First-principles data

crystal  symmetry  functional  remark  E_mix (ref. CdO and MgO, both Fm-3m) [meV atom⁻¹]
MgCdO₂  P4/mmm  LDA (VWN)  doubtful: it includes the strain energy of another functional's geometry  135.9